Relaxed structures from a DFT study of interstitial H near the interface of GeO2 on Ge(111)

They can include metastable forms and reference structures, such as a clean host or a free molecule. Learned potentials proposed many of the starting structures, and made any amorphous part.

A periodic cell (Ge119H5O64, charge -1), relaxed in r2SCAN:
188
Lattice="12.0419 0 0 -2.007 10.4286 0 0.332 0.7601 27.855" pbc="T T T"
Ge 4.221 0.215 0.797
Ge 6.199 3.695 0.811
Ge 2.107 3.63 0.945
Ge 4.118 7.234 0.865
Ge 11.932 0.309 0.991
Ge -0.004 7.165 0.967
Ge 10.111 3.761 1.141
Ge 8.149 0.245 1.181
Ge 8.186 7.288 1.202
Ge 0.04 9.567 1.488
Ge 4.168 2.533 1.635
Ge 2.1 6.031 1.595
Ge 6.108 6.043 1.615
Ge 0.083 2.584 1.841
Ge 4.098 9.477 1.808
Ge 8.102 2.584 1.861
Ge 10.118 6.047 1.976
Ge 8.095 9.539 2.055
Ge 4.143 2.547 4.13
Ge 2.096 6.03 4.095
Ge 6.118 6.027 4.116
Ge 0.088 9.545 4.065
Ge 0.106 2.57 4.277
Ge 8.107 2.595 4.298
Ge 4.109 9.511 4.25
Ge 10.133 6.037 4.383
Ge 8.123 9.524 4.444
Ge 4.1 4.876 4.946
Ge 2.127 1.4 5.01
Ge 2.064 8.346 4.973
Ge 6.104 1.403 5.064
Ge 10.12 1.446 5.114
Ge 0.131 4.885 5.07
Ge 8.074 4.91 5.1
Ge 6.083 8.308 5.075
Ge 10.171 8.38 5.11
Ge 4.125 4.864 7.416
Ge 2.122 1.402 7.494
Ge 6.12 1.44 7.512
Ge 10.12 1.44 7.545
Ge 0.128 4.871 7.511
Ge 8.075 4.899 7.545
Ge 2.084 8.346 7.464
Ge 6.09 8.323 7.526
Ge 10.146 8.367 7.571
Ge 4.127 0.241 8.294
Ge 8.11 0.229 8.302
Ge 12.127 0.275 8.333
Ge 2.141 3.73 8.322
Ge 10.112 3.77 8.313
Ge 0.101 7.172 8.341
Ge 4.07 7.152 8.309
Ge 6.074 3.742 8.389
Ge 8.098 7.207 8.384
Ge 2.142 10.586 10.741
Ge 12.138 0.296 10.785
Ge 5.832 3.612 10.847
Ge 10.057 3.739 10.752
Ge 2.096 3.776 10.793
Ge 0.07 7.135 10.785
Ge 4.114 7.132 10.782
Ge 6.131 10.679 10.752
Ge 8.058 7.201 10.863
Ge 7.99 2.599 11.406
Ge 0.086 9.467 11.442
Ge 0.047 2.651 11.53
Ge 4.153 9.444 11.53
Ge 10.079 6.039 11.62
Ge 8.126 9.545 11.629
Ge 6.065 5.935 11.665
Ge 2.089 6.06 11.69
Ge 3.637 2.239 11.929
H 2.259 1.469 12.379
Ge 8.083 2.59 13.811
Ge 0.091 9.474 13.842
Ge 0.073 2.648 13.969
Ge 4.161 9.421 13.976
Ge 10.046 6.042 14.086
Ge 8.133 9.554 14.113
Ge 6.025 5.946 14.183
Ge 2.043 6.042 14.202
Ge 4.096 2.407 14.371
Ge 10.07 1.528 14.667
Ge 1.912 1.28 14.787
Ge 6.257 1.278 14.761
Ge 8.071 4.801 14.806
Ge 10.182 8.388 14.786
Ge 2.074 8.452 14.792
Ge -0.02 4.912 14.939
Ge 6.168 8.298 14.882
Ge 3.965 4.737 15.062
O 6.926 0.737 16.345
H 8.241 4.625 16.311
O 1.165 1.044 16.425
O 9.878 2.088 16.363
O 10.577 8.545 16.548
O 1.946 8.971 16.528
O 6.51 8.298 16.664
O 3.765 4.418 16.818
O 4.025 7.303 17.248
Ge 0.211 5.232 17.393
Ge -1.328 10.082 17.365
O 1.45 6.456 17.595
O 6.263 5.634 17.678
Ge 5.667 7.278 17.802
Ge 2.442 7.845 17.774
Ge 10.153 1.455 17.948
Ge 6.996 1.271 17.986
O 6.312 2.881 17.994
O 9.107 10.425 17.994
O 1.147 3.892 18.106
Ge 2.887 3.867 18.201
O 10.928 5.836 18.382
O 3.257 2.177 18.5
O -0.122 9.971 18.634
O 8.589 1.187 18.686
O 10.989 2.725 18.811
Ge 6.795 4.368 18.751
O 4.035 10.543 18.849
O 8.53 4.398 18.889
O 8.584 7.21 19.295
Ge 9.537 5.736 19.404
O 2.464 8.362 19.436
Ge 2.473 0.96 19.492
O 5.822 7.794 19.462
O 3.447 4.857 19.551
Ge 3.088 9.852 20.113
Ge 7.358 7.94 20.307
O 1.133 1.524 20.443
Ge 11.778 2.553 20.361
O 6.143 4.391 20.378
O 7.672 9.644 20.384
O 1.739 10.859 20.566
Ge 4.489 4.605 20.915
O 0.291 4.071 20.996
O 9.937 5.554 21.084
O 10.481 1.902 21.346
O 4.056 9.591 21.531
O 0.431 6.757 21.675
Ge 7.916 10.725 21.721
O 3.974 3.239 21.882
Ge -0.572 5.308 21.894
O 4.521 6.028 21.92
O 7.232 7.118 21.855
O 0.228 9.541 22.581
O 9.251 9.989 22.587
O 6.426 10.824 22.613
Ge 5.872 6.643 22.848
Ge 0.806 7.919 22.906
Ge 3.894 9.036 23.177
H 11.227 4.939 23.335
O 2.503 7.98 23.275
O 2.066 1.838 23.407
H 8.599 0.681 23.524
Ge 3.381 2.986 23.496
O 5.249 8.049 23.671
O 6.356 5.41 24.029
Ge 0.041 10.61 23.957
O 2.764 4.477 24.18
O -0.119 7.464 24.326
Ge 9.171 9.797 24.3
O 3.973 10.347 24.34
O 8.742 8.136 24.529
O 4.627 2.409 24.596
O -1.338 10.27 24.947
O 7.98 10.896 24.955
O 1.296 10.323 25.143
Ge 4.794 0.79 25.28
O 9.956 3.117 25.747
Ge 2.918 5.08 25.811
Ge 6.167 5.481 25.78
Ge 0.413 6.781 25.825
O -0.139 5.123 25.906
O 9.225 5.785 25.873
O 2.147 6.643 25.931
Ge 8.487 7.346 26.047
O 4.516 5.537 26.294
O 6.784 7.038 26.296
Ge 10.12 1.489 26.368
Ge 10.344 4.618 26.58
O 6.842 4.273 26.872
O 5.196 0.916 26.958
O 2.35 3.976 27.035
O -0.157 7.812 27.091
O 11.669 1.348 27.169
H 4.431 8.159 27.204
O 8.705 1 27.261
O 8.931 8.42 27.332

A periodic cell (Ge119H5O64, charge -1), relaxed in r2SCAN:
188
Lattice="12.0419 0 0 -2.007 10.4286 0 0.332 0.7601 27.855" pbc="T T T"
Ge 4.206 0.213 0.793
Ge 6.186 3.688 0.802
Ge 2.092 3.624 0.938
Ge 4.103 7.227 0.859
Ge 11.919 0.302 0.987
Ge -0.019 7.159 0.97
Ge 10.098 3.756 1.135
Ge 8.137 0.239 1.173
Ge 8.172 7.282 1.204
Ge 0.026 9.561 1.486
Ge 4.154 2.531 1.627
Ge 2.086 6.025 1.59
Ge 6.093 6.035 1.61
Ge 0.068 2.578 1.836
Ge 4.085 9.471 1.797
Ge 8.089 2.578 1.851
Ge 10.102 6.038 1.981
Ge 8.082 9.534 2.054
Ge 4.12 2.54 4.118
Ge 2.079 6.026 4.089
Ge 6.101 6.022 4.111
Ge 0.069 9.54 4.063
Ge 4.095 9.505 4.239
Ge 0.092 2.559 4.272
Ge 8.1 2.582 4.287
Ge 10.119 6.031 4.389
Ge 8.117 9.522 4.443
Ge 4.083 4.869 4.934
Ge 2.111 1.392 5.011
Ge 6.087 1.401 5.038
Ge 2.049 8.343 4.965
Ge 10.109 1.441 5.125
Ge 0.119 4.874 5.066
Ge 8.055 4.896 5.088
Ge 6.072 8.306 5.065
Ge 10.159 8.374 5.124
Ge 4.078 4.866 7.407
Ge 2.045 1.362 7.493
Ge 6.098 1.407 7.484
Ge 0.116 4.866 7.51
Ge 8.067 4.896 7.534
Ge 2.064 8.342 7.457
Ge 6.08 8.32 7.516
Ge 10.169 1.401 7.555
Ge 10.137 8.429 7.586
Ge 4.089 0.246 8.264
Ge 8.111 0.238 8.262
Ge 2.118 3.694 8.311
Ge 6.042 3.723 8.313
Ge 10.099 3.746 8.276
Ge 0.072 7.173 8.316
Ge 4.057 7.154 8.294
Ge 8.101 7.209 8.352
Ge 12.119 0.275 8.561
Ge 10.082 3.807 10.711
Ge 2.128 10.646 10.714
Ge 6.081 10.655 10.706
Ge 2.147 3.736 10.79
Ge 6.021 3.698 10.777
Ge 0.102 7.135 10.761
Ge 4.078 7.144 10.768
Ge 8.041 7.183 10.829
Ge 10.102 10.717 11.291
Ge 8.075 2.569 11.43
Ge 0.147 9.461 11.444
Ge 0.057 2.726 11.528
Ge 4.109 9.462 11.528
Ge 10.084 6.084 11.626
Ge 8.009 9.492 11.639
Ge 4.077 2.476 11.706
Ge 2.092 6.027 11.704
Ge 6.034 5.984 11.698
H 10.142 10.722 12.944
Ge 8.098 2.595 13.831
Ge 0.142 9.463 13.841
Ge 0.08 2.702 13.965
Ge 4.188 9.424 13.969
Ge 10.063 6.061 14.094
Ge 8.123 9.543 14.12
Ge 4.084 2.412 14.24
Ge 6.022 5.941 14.213
Ge 2.05 6.07 14.219
Ge 1.908 1.284 14.718
Ge 6.249 1.282 14.735
Ge 10.095 1.53 14.656
Ge 8.089 4.814 14.802
Ge 10.199 8.411 14.766
Ge 2.114 8.48 14.819
Ge 6.18 8.297 14.913
Ge 3.955 4.722 15.024
Ge -0.006 4.938 14.962
O 6.885 0.757 16.337
O 9.9 2.118 16.345
H 8.248 4.63 16.308
O 1.254 1.065 16.388
O 10.612 8.572 16.526
O 2.032 9.004 16.555
O 6.471 8.298 16.701
O 3.775 4.34 16.767
O 4.012 7.216 17.295
Ge -1.281 10.112 17.332
Ge 0.212 5.248 17.408
O 1.4 6.518 17.577
O 6.282 5.615 17.69
Ge 5.659 7.247 17.831
Ge 2.457 7.848 17.798
Ge 10.173 1.476 17.927
O 9.15 10.461 17.948
Ge 7 1.263 17.985
O 6.31 2.867 18.036
O 1.171 3.923 18.119
Ge 2.911 3.867 18.187
O 10.929 5.832 18.405
O 3.274 2.184 18.518
O -0.095 9.989 18.617
O 8.61 1.177 18.65
O 11.008 2.737 18.805
Ge 6.808 4.356 18.776
O 8.543 4.379 18.906
O 4.075 10.515 18.862
O 8.582 7.192 19.308
Ge 9.54 5.723 19.426
Ge 2.49 0.965 19.501
O 3.499 4.877 19.511
O 5.818 7.766 19.489
O 2.475 8.359 19.462
Ge 3.106 9.851 20.125
Ge 7.36 7.932 20.319
O 1.138 1.515 20.442
Ge 11.788 2.551 20.359
O 6.16 4.4 20.404
O 7.681 9.636 20.37
O 1.758 10.864 20.572
Ge 4.495 4.617 20.91
O 0.3 4.066 21.002
O 9.94 5.541 21.106
O 10.483 1.895 21.329
O 4.066 9.593 21.547
O 0.436 6.75 21.681
Ge 7.921 10.718 21.708
O 3.945 3.253 21.86
Ge -0.563 5.3 21.907
O 4.518 6.037 21.918
O 7.237 7.127 21.874
O 0.227 9.539 22.574
O 9.252 9.983 22.581
O 6.43 10.821 22.6
Ge 5.869 6.645 22.853
Ge 0.806 7.918 22.909
Ge 3.894 9.034 23.191
H 11.246 4.927 23.348
O 2.501 7.981 23.28
O 2.059 1.838 23.393
H 8.606 0.679 23.511
Ge 3.371 2.99 23.481
O 5.246 8.045 23.685
Ge 0.037 10.611 23.947
O 6.347 5.402 24.025
O 2.754 4.477 24.172
O -0.124 7.468 24.327
Ge 9.167 9.795 24.295
O 3.974 10.346 24.352
O 8.739 8.135 24.529
O 4.625 2.41 24.57
O -1.342 10.271 24.939
O 7.975 10.896 24.945
O 1.293 10.329 25.133
Ge 4.788 0.799 25.274
O 9.946 3.112 25.741
Ge 2.908 5.077 25.806
Ge 6.16 5.475 25.775
Ge 0.403 6.776 25.824
O -0.15 5.118 25.896
O 9.217 5.781 25.864
O 2.137 6.639 25.929
Ge 8.48 7.342 26.044
O 4.507 5.531 26.288
O 6.776 7.034 26.289
Ge 10.111 1.484 26.362
Ge 10.334 4.613 26.573
O 6.836 4.267 26.864
O 5.18 0.939 26.952
O 2.339 3.971 27.027
O -0.172 7.799 27.094
O 11.659 1.339 27.163
H 4.417 8.149 27.197
O 8.696 0.99 27.253
O 8.921 8.412 27.334

A periodic cell (Ge119H5O64, charge -1), relaxed in r2SCAN:
188
Lattice="12.0419 0 0 -2.007 10.4286 0 0.332 0.7601 27.855" pbc="T T T"
Ge 4.212 0.216 0.792
Ge 6.191 3.69 0.8
Ge 2.096 3.626 0.938
Ge 4.108 7.228 0.854
Ge 11.925 0.306 0.987
Ge -0.014 7.161 0.969
Ge 10.103 3.758 1.134
Ge 8.142 0.241 1.173
Ge 8.177 7.284 1.202
Ge 0.032 9.564 1.483
Ge 4.16 2.534 1.626
Ge 2.091 6.027 1.588
Ge 6.098 6.037 1.608
Ge 0.073 2.581 1.837
Ge 4.09 9.472 1.795
Ge 8.094 2.581 1.85
Ge 10.106 6.041 1.98
Ge 8.088 9.537 2.053
Ge 4.126 2.543 4.117
Ge 2.085 6.03 4.088
Ge 6.107 6.025 4.109
Ge 0.075 9.543 4.061
Ge 4.101 9.509 4.237
Ge 0.098 2.563 4.273
Ge 8.105 2.586 4.286
Ge 10.124 6.035 4.388
Ge 8.123 9.525 4.442
Ge 4.09 4.872 4.933
Ge 2.118 1.395 5.01
Ge 6.094 1.404 5.038
Ge 2.055 8.347 4.963
Ge 10.114 1.444 5.124
Ge 0.125 4.878 5.065
Ge 8.06 4.899 5.087
Ge 6.078 8.31 5.063
Ge 10.166 8.377 5.122
Ge 4.086 4.87 7.405
Ge 2.052 1.365 7.492
Ge 6.105 1.411 7.483
Ge 0.123 4.87 7.509
Ge 8.074 4.9 7.534
Ge 2.071 8.346 7.455
Ge 6.087 8.324 7.514
Ge 10.175 1.405 7.554
Ge 10.144 8.433 7.585
Ge 4.097 0.25 8.263
Ge 8.117 0.242 8.263
Ge 2.125 3.697 8.309
Ge 6.049 3.727 8.313
Ge 10.106 3.75 8.275
Ge 0.079 7.177 8.314
Ge 4.064 7.159 8.292
Ge 8.107 7.213 8.351
Ge 12.126 0.279 8.559
Ge 10.089 3.811 10.711
Ge 2.135 10.649 10.713
Ge 6.085 10.658 10.707
Ge 2.154 3.738 10.787
Ge 6.028 3.702 10.777
Ge 0.109 7.139 10.759
Ge 4.085 7.148 10.766
Ge 8.048 7.187 10.828
Ge 10.108 10.722 11.286
Ge 8.081 2.573 11.431
Ge 0.153 9.466 11.44
Ge 0.064 2.73 11.527
Ge 4.114 9.464 11.531
Ge 10.091 6.088 11.624
Ge 8.016 9.496 11.637
Ge 4.084 2.48 11.704
Ge 2.099 6.029 11.698
Ge 6.04 5.987 11.697
H 10.153 10.725 12.939
Ge 8.103 2.598 13.832
Ge 0.146 9.465 13.836
Ge 0.086 2.705 13.965
Ge 4.19 9.425 13.974
Ge 10.068 6.064 14.092
Ge 8.128 9.548 14.117
Ge 4.088 2.414 14.24
Ge 6.028 5.945 14.213
Ge 2.059 6.069 14.211
Ge 1.913 1.285 14.715
Ge 6.253 1.284 14.733
Ge 10.101 1.533 14.655
Ge 8.094 4.818 14.803
Ge 10.203 8.414 14.764
Ge 2.113 8.475 14.816
Ge 6.187 8.301 14.912
Ge 3.961 4.724 15.026
Ge 0.002 4.946 14.958
O 6.881 0.75 16.335
O 9.905 2.12 16.345
H 8.252 4.638 16.309
O 1.263 1.065 16.385
O 10.62 8.572 16.523
O 1.991 8.975 16.557
O 6.493 8.302 16.697
O 3.777 4.354 16.771
O 4.026 7.254 17.278
Ge -1.274 10.113 17.329
Ge 0.22 5.244 17.406
O 1.449 6.466 17.643
O 6.279 5.624 17.689
Ge 5.668 7.261 17.827
Ge 2.46 7.841 17.803
Ge 10.175 1.473 17.925
O 9.155 10.461 17.94
Ge 7.002 1.267 17.979
O 6.324 2.877 18.011
O 1.162 3.892 18.093
Ge 2.903 3.871 18.184
O 10.928 5.834 18.389
O 3.281 2.191 18.522
O 8.611 1.169 18.644
O -0.091 9.994 18.617
O 10.997 2.735 18.812
Ge 6.807 4.362 18.769
O 8.542 4.386 18.908
O 4.068 10.535 18.864
O 8.586 7.199 19.303
Ge 9.544 5.73 19.419
Ge 2.493 0.971 19.5
O 3.482 4.88 19.513
O 5.825 7.78 19.485
O 2.484 8.365 19.462
Ge 3.107 9.859 20.127
Ge 7.367 7.938 20.317
O 1.138 1.518 20.44
Ge 11.788 2.553 20.36
O 6.15 4.39 20.393
O 7.693 9.642 20.373
O 1.756 10.866 20.575
Ge 4.489 4.616 20.904
O 0.303 4.072 20.99
O 9.948 5.552 21.099
O 10.491 1.9 21.342
O 4.07 9.601 21.547
O 0.444 6.755 21.679
Ge 7.93 10.721 21.714
O 3.942 3.254 21.859
Ge -0.557 5.306 21.9
O 4.521 6.037 21.911
O 7.239 7.125 21.868
O 0.232 9.541 22.576
O 9.261 9.985 22.585
O 6.438 10.818 22.605
Ge 5.871 6.644 22.847
Ge 0.812 7.921 22.909
Ge 3.9 9.038 23.189
H 11.251 4.928 23.34
O 2.507 7.983 23.281
O 2.06 1.839 23.397
H 8.612 0.671 23.517
Ge 3.372 2.991 23.481
O 5.251 8.045 23.679
O 6.349 5.402 24.021
Ge 0.041 10.612 23.951
O 2.757 4.478 24.172
O -0.119 7.468 24.325
Ge 9.173 9.795 24.299
O 3.981 10.347 24.353
O 8.743 8.134 24.529
O 4.629 2.411 24.567
O -1.336 10.27 24.945
O 7.98 10.894 24.948
O 1.299 10.33 25.135
Ge 4.793 0.801 25.273
O 9.95 3.113 25.74
Ge 2.911 5.077 25.806
Ge 6.162 5.476 25.772
Ge 0.406 6.777 25.823
O -0.147 5.119 25.893
O 9.219 5.781 25.866
O 2.14 6.64 25.93
Ge 8.482 7.342 26.044
O 4.51 5.533 26.286
O 6.778 7.034 26.287
Ge 10.115 1.487 26.363
Ge 10.338 4.614 26.573
O 6.838 4.268 26.861
O 5.186 0.944 26.951
O 2.342 3.972 27.027
O -0.169 7.8 27.093
O 11.664 1.345 27.164
H 4.422 8.148 27.192
O 8.7 0.994 27.253
O 8.923 8.414 27.332

A periodic cell (Ge119H5O64, net moment 1 μB), relaxed in r2SCAN:
188
Lattice="12.0419 0 0 -2.007 10.4286 0 0.332 0.7601 27.855" pbc="T T T"
Ge 4.21 0.217 0.786
Ge 6.188 3.697 0.817
Ge 2.092 3.63 0.933
Ge 4.106 7.236 0.852
Ge 11.917 0.314 0.979
Ge -0.016 7.167 0.96
Ge 10.094 3.765 1.131
Ge 8.137 0.248 1.169
Ge 8.171 7.295 1.193
Ge 0.025 9.571 1.468
Ge 4.153 2.536 1.626
Ge 2.088 6.032 1.575
Ge 6.095 6.048 1.605
Ge 0.065 2.589 1.826
Ge 4.088 9.478 1.794
Ge 8.092 2.585 1.856
Ge 10.1 6.051 1.96
Ge 8.082 9.544 2.046
Ge 0.071 9.545 4.043
Ge 4.124 2.549 4.119
Ge 2.079 6.032 4.072
Ge 6.1 6.033 4.107
Ge 4.096 9.512 4.235
Ge 0.087 2.576 4.261
Ge 8.093 2.595 4.29
Ge 10.113 6.043 4.364
Ge 8.108 9.528 4.434
Ge 4.081 4.881 4.93
Ge 2.048 8.346 4.947
Ge 2.105 1.399 4.986
Ge 6.087 1.404 5.045
Ge 0.109 4.894 5.044
Ge 10.105 1.449 5.104
Ge 8.059 4.913 5.083
Ge 6.068 8.313 5.067
Ge 10.156 8.382 5.095
Ge 4.071 4.88 7.401
Ge 2.064 8.341 7.434
Ge 2.096 1.405 7.465
Ge 6.097 1.416 7.492
Ge 10.103 1.443 7.534
Ge 0.093 4.887 7.481
Ge 8.068 4.914 7.528
Ge 6.072 8.329 7.519
Ge 10.134 8.369 7.557
Ge 4.094 0.23 8.261
Ge 8.097 0.234 8.297
Ge 12.108 0.273 8.315
Ge 2.085 3.732 8.287
Ge 6.047 3.743 8.292
Ge 10.096 3.772 8.301
Ge 0.088 7.179 8.335
Ge 4.051 7.166 8.306
Ge 8.084 7.219 8.378
Ge 6.06 3.741 10.742
Ge 10.104 3.775 10.745
Ge 2.123 10.639 10.705
Ge 6.106 10.666 10.748
Ge 2.123 3.734 10.75
Ge 0.1 7.162 10.786
Ge 4.063 7.152 10.785
Ge 10.095 10.708 10.765
Ge 8.065 7.207 10.861
Ge 0.081 9.515 11.447
Ge 0.072 2.622 11.533
Ge 8.07 2.582 11.464
Ge 4.097 2.504 11.55
Ge 10.101 6.072 11.636
Ge 4.109 9.475 11.552
Ge 2.082 6.024 11.732
Ge 6.036 6.014 11.706
Ge 8.097 9.543 11.66
H 2.323 3.537 13.403
Ge 0.056 9.477 13.844
Ge 7.975 2.616 13.87
Ge -0.037 2.634 13.971
Ge 3.59 2.732 13.967
Ge 4.113 9.478 13.998
Ge 10.069 6.046 14.099
Ge 6.041 5.98 14.223
Ge 8.09 9.564 14.151
Ge 2.022 6.104 14.26
Ge 9.965 1.528 14.704
Ge 1.773 1.247 14.767
Ge 8.097 4.834 14.825
Ge 10.158 8.393 14.804
Ge 2.047 8.502 14.822
Ge 6.169 1.315 14.919
Ge 6.123 8.332 14.926
Ge -0.012 4.896 14.964
Ge 3.976 4.849 15.112
H 8.251 4.664 16.331
O 7.062 0.729 16.382
O 9.9 2.119 16.394
O 1.272 1.04 16.471
O 10.615 8.555 16.546
O 2.05 9.041 16.553
O 6.466 8.277 16.698
O 3.828 4.27 16.79
O 4.01 7.186 17.279
Ge 0.22 5.229 17.415
O 1.367 6.556 17.415
Ge -1.293 10.078 17.39
O 6.277 5.585 17.691
Ge 5.658 7.219 17.834
Ge 2.453 7.841 17.769
Ge 7.054 1.23 18.041
Ge 10.189 1.47 17.974
O 9.123 10.425 17.955
O 6.335 2.826 18.052
Ge 2.949 3.837 18.22
O 1.216 3.957 18.151
O 10.961 5.832 18.427
O 3.276 2.151 18.546
O 8.646 1.195 18.747
O -0.112 9.952 18.674
O 11.079 2.718 18.809
Ge 6.826 4.329 18.777
O 8.565 4.366 18.87
O 4.088 10.468 18.853
O 8.584 7.166 19.307
Ge 9.553 5.705 19.427
O 2.472 8.324 19.438
Ge 2.499 0.933 19.539
O 3.544 4.86 19.524
O 5.824 7.747 19.485
Ge 3.121 9.803 20.124
Ge 7.367 7.91 20.323
Ge 11.812 2.539 20.392
O 6.196 4.38 20.41
O 7.693 9.612 20.37
O 1.161 1.502 20.487
O 1.783 10.823 20.584
Ge 4.534 4.595 20.93
O 0.316 4.055 21.034
O 9.939 5.503 21.105
O 10.478 1.883 21.317
O 4.088 9.528 21.535
O 0.417 6.751 21.679
Ge 7.921 10.705 21.703
O 3.972 3.231 21.872
Ge -0.565 5.293 21.92
O 4.543 6.017 21.931
O 7.245 7.118 21.883
O 0.225 9.539 22.582
O 9.257 9.988 22.581
O 6.425 10.805 22.586
Ge 5.885 6.637 22.871
Ge 0.798 7.915 22.909
Ge 3.895 9.011 23.192
O 2.495 7.966 23.278
O 2.066 1.835 23.406
H 11.237 4.93 23.361
H 8.589 0.687 23.49
Ge 3.382 2.982 23.491
O 5.244 8.027 23.705
O 6.368 5.398 24.045
Ge 0.036 10.608 23.959
O 2.77 4.475 24.173
O -0.127 7.459 24.328
Ge 9.163 9.802 24.294
O 3.967 10.34 24.334
O 8.717 8.145 24.525
O 4.63 2.405 24.59
O -1.346 10.267 24.947
O 7.973 10.908 24.939
O 1.291 10.321 25.146
Ge 4.789 0.786 25.274
O 9.937 3.124 25.741
Ge 2.916 5.074 25.806
Ge 6.166 5.474 25.792
Ge 0.41 6.776 25.823
O -0.145 5.12 25.914
O 9.221 5.797 25.865
O 2.143 6.636 25.934
Ge 8.475 7.354 26.042
O 4.513 5.523 26.305
O 6.777 7.033 26.314
Ge 10.107 1.496 26.355
Ge 10.33 4.623 26.57
O 6.844 4.27 26.886
O 5.191 0.916 26.954
O 2.342 3.969 27.029
O -0.164 7.809 27.088
O 11.654 1.357 27.161
H 4.424 8.16 27.192
O 8.695 1.001 27.253
O 8.919 8.43 27.328

A periodic cell (Ge119H5O64, net moment 1 μB), relaxed in r2SCAN:
188
Lattice="12.0419 0 0 -2.007 10.4286 0 0.332 0.7601 27.855" pbc="T T T"
Ge 4.219 0.205 0.802
Ge 6.196 3.686 0.812
Ge 4.116 7.227 0.847
Ge 2.1 3.62 0.936
Ge 11.929 0.304 0.98
Ge -0.006 7.159 0.951
Ge 10.107 3.755 1.124
Ge 8.147 0.239 1.169
Ge 8.181 7.285 1.188
Ge 0.034 9.559 1.471
Ge 4.162 2.527 1.626
Ge 2.098 6.022 1.565
Ge 6.104 6.038 1.6
Ge 0.075 2.579 1.829
Ge 8.104 2.577 1.849
Ge 4.101 9.466 1.797
Ge 10.112 6.042 1.95
Ge 8.092 9.534 2.043
Ge 0.082 9.533 4.042
Ge 4.137 2.538 4.117
Ge 2.091 6.017 4.061
Ge 6.113 6.02 4.102
Ge 4.109 9.498 4.235
Ge 0.097 2.566 4.262
Ge 8.106 2.586 4.283
Ge 10.129 6.037 4.352
Ge 8.12 9.518 4.431
Ge 4.092 4.869 4.925
Ge 2.059 8.328 4.934
Ge 2.117 1.389 4.981
Ge 6.101 1.391 5.038
Ge 0.121 4.886 5.039
Ge 10.116 1.438 5.101
Ge 8.078 4.905 5.069
Ge 6.081 8.3 5.062
Ge 10.167 8.372 5.094
Ge 4.092 4.868 7.396
Ge 2.076 8.319 7.416
Ge 2.112 1.39 7.458
Ge 6.111 1.403 7.485
Ge 10.115 1.432 7.532
Ge 0.106 4.877 7.478
Ge 8.094 4.905 7.51
Ge 6.087 8.315 7.513
Ge 10.145 8.36 7.557
Ge 2.102 10.632 8.239
Ge 12.123 0.268 8.312
Ge 2.102 3.72 8.274
Ge 6.078 3.735 8.271
Ge 10.113 3.759 8.303
Ge 0.1 7.171 8.335
Ge 4.065 7.152 8.294
Ge 6.101 10.649 8.29
Ge 8.095 7.204 8.371
Ge 2.102 3.741 10.733
Ge 6.076 3.743 10.715
Ge 10.107 3.763 10.749
Ge 2.126 10.627 10.675
Ge 6.116 10.652 10.74
Ge 4.081 7.144 10.77
Ge 0.1 7.165 10.788
Ge 10.111 10.709 10.762
Ge 8.072 7.196 10.853
Ge 4.088 2.514 11.439
Ge 0.079 2.62 11.545
Ge 8.072 2.565 11.461
Ge 0.09 9.52 11.456
Ge 4.114 9.464 11.54
Ge 10.102 6.063 11.629
Ge 8.114 9.535 11.64
Ge 2.092 6.021 11.697
Ge 6.043 5.998 11.709
H 4.098 2.371 13.156
Ge 8.074 2.594 13.871
Ge 0.106 9.483 13.858
Ge 0.095 2.655 13.989
Ge 4.157 9.412 13.987
Ge 10.068 6.047 14.088
Ge 8.132 9.542 14.123
Ge 6.017 5.915 14.234
Ge 2.069 6.01 14.208
Ge 10.081 1.514 14.7
Ge 8.095 4.818 14.83
Ge 2.08 8.433 14.8
Ge 10.185 8.391 14.798
Ge 6.287 1.23 14.872
Ge 1.892 1.256 14.877
Ge 6.167 8.285 14.896
Ge 4.103 2.309 14.965
Ge -0.003 4.925 14.954
Ge 3.96 4.717 15.192
H 8.273 4.648 16.334
O 7.072 0.671 16.385
O 1.012 1.012 16.421
O 9.901 2.06 16.393
O 1.906 8.966 16.522
O 10.562 8.523 16.561
O 6.526 8.277 16.665
O 3.694 4.64 16.963
O 4.017 7.397 17.239
Ge 0.192 5.268 17.402
Ge -1.373 10.045 17.411
O 6.234 5.638 17.665
O 1.406 6.496 17.687
Ge 5.652 7.287 17.812
Ge 2.423 7.873 17.798
O 6.338 2.877 17.913
Ge 7.023 1.266 18.013
Ge 10.155 1.44 17.991
O 1.095 3.906 18.1
O 9.074 10.385 18.058
Ge 2.826 3.914 18.276
O 10.84 5.834 18.297
O 3.207 2.209 18.484
O -0.111 9.985 18.622
O 8.596 1.21 18.75
Ge 6.76 4.358 18.73
O 10.989 2.713 18.839
O 4.003 10.574 18.846
O 8.49 4.401 18.902
O 8.562 7.222 19.288
Ge 9.504 5.741 19.394
Ge 2.46 0.978 19.498
O 5.804 7.792 19.471
O 2.452 8.395 19.455
O 3.33 4.859 19.667
Ge 3.082 9.881 20.132
O 6.077 4.336 20.337
Ge 7.343 7.938 20.32
Ge 11.762 2.547 20.398
O 7.631 9.643 20.407
O 1.116 1.513 20.454
O 1.734 10.898 20.565
O 0.286 4.067 21.012
Ge 4.459 4.588 20.957
O 9.944 5.563 21.06
O 10.464 1.898 21.377
O 4.054 9.619 21.541
O 0.437 6.759 21.664
Ge 7.896 10.72 21.744
O 7.232 7.084 21.849
O 3.988 3.209 21.922
Ge -0.577 5.32 21.892
O 4.527 6.016 21.945
O 0.248 9.542 22.581
O 9.242 9.974 22.585
O 6.408 10.821 22.639
Ge 5.879 6.637 22.863
Ge 0.822 7.916 22.898
Ge 3.903 9.039 23.182
H 11.199 4.963 23.33
O 2.519 7.971 23.267
O 2.052 1.823 23.436
H 8.584 0.679 23.549
Ge 3.369 2.968 23.527
O 5.265 8.057 23.667
O 6.364 5.405 24.044
Ge 0.041 10.59 23.971
O 2.757 4.471 24.185
O -0.108 7.458 24.314
Ge 9.167 9.777 24.297
O 3.973 10.342 24.353
O 8.716 8.12 24.52
O 4.61 2.401 24.637
O -1.34 10.228 24.951
O 7.984 10.886 24.951
O 1.294 10.302 25.159
Ge 4.789 0.774 25.295
O 9.956 3.11 25.736
Ge 2.913 5.072 25.815
Ge 6.163 5.467 25.791
Ge 0.415 6.777 25.815
O -0.14 5.121 25.896
O 9.218 5.777 25.871
O 2.147 6.638 25.942
Ge 8.476 7.337 26.042
O 4.512 5.518 26.308
O 6.778 7.022 26.318
Ge 10.123 1.484 26.357
Ge 10.344 4.612 26.563
O 6.841 4.257 26.88
O 5.2 0.888 26.972
O 2.34 3.962 27.033
O -0.164 7.807 27.08
O 11.671 1.347 27.161
H 4.434 8.158 27.188
O 8.707 0.996 27.253
O 8.924 8.419 27.322
